First-principles data

NaNbO3 (Pm-3m), at 4 GPa; v2-sregTM (remark: doubtful); reciprocal of the direction-averaged inverse hole effective mass: 1.573 m0
cubic Y2O3 (Ia-3); GGA-PBEsol; reciprocal of the direction-averaged inverse hole effective mass: 2.367 m0
zinc blende CdS (F-43m), +3% axial strain along [110] at fixed cross-section; GGA-PBEsol; reciprocal of the direction-averaged inverse hole effective mass: 0.280 m0; strain energy: 6.160 meV per atom; σ (uniaxial, tension positive): 2.630 GPa; vs experiment: unstrained CdS (P63mc): hole mass 0.8 m_e (density-of-states)
tetragonal TiZr3O8 (I-42m), -0.8% isotropic strain within the (001) plane; GGA-PBEsol; reciprocal of the direction-averaged inverse hole effective mass: 1.539 m0; strain energy: 2.432 meV per atom; half-trace of the in-plane stress tensor (compression negative): -4.117 GPa
tetragonal Sr2Ba2Se3Te (I4/mmm), under 8 GPa pressure; GGA-PBEsol (remark: doubtful); reciprocal of the direction-averaged inverse hole effective mass: 0.315 m0
Tl2PbBr4 (C2/m), -3.6% uniaxial strain along [100]; mBEEF; reciprocal of the direction-averaged inverse hole effective mass: 0.558 m0
GaBr2 (C2/m), at 1.5 GPa; DFT-LDA; reciprocal of the direction-averaged inverse hole effective mass: 0.592 m0
triclinic C6H5IN2 (P-1), under 4 GPa pressure; rVV10 (remark: doubtful); reciprocal of the direction-averaged inverse hole effective mass: 3.224 m0
rhombohedral GaInTeS (R3m), Cm-type order, 100% pairs of dissimilar atoms; TASK; reciprocal of the direction-averaged inverse hole effective mass: 0.485 m0
C6H6Te6 (P21/c); r2SCAN+D3(BJ) (remark: doubtful); reciprocal of the direction-averaged inverse hole effective mass: 1.635 m0
tetragonal Hg2Mg3Se5 (I-4m2), -0.75% isotropic strain within the (001) plane; GGA-PBEsol; reciprocal of the direction-averaged inverse hole effective mass: 0.263 m0; strain energy: 0.386 meV per atom; half-trace of the in-plane stress tensor (compression negative): -0.297 GPa
Pb2CdS2Se (Imm2), +1.5% shear strain between [001] and [100]; r²SCAN; reciprocal of the direction-averaged inverse hole effective mass: 0.261 m0; strain energy: 0.546 meV per atom; shear stress: 0.460 GPa
SnZnSeTe (P63mc); AK13; reciprocal of the direction-averaged inverse hole effective mass: 0.421 m0
Mg2SnGe2O8 (C2/m); mBJ (remark: doubtful); reciprocal of the direction-averaged inverse hole effective mass: 3.735 m0
triclinic C4H12Br6O4Ta2 (P-1), under 0.5 GPa pressure; r2SCAN+D3(BJ) (remark: doubtful); reciprocal of the direction-averaged inverse hole effective mass: 4.546 m0
n-butane (C4H10); GGA-PBEsol; reciprocal of the direction-averaged inverse hole effective mass: 3.239 m0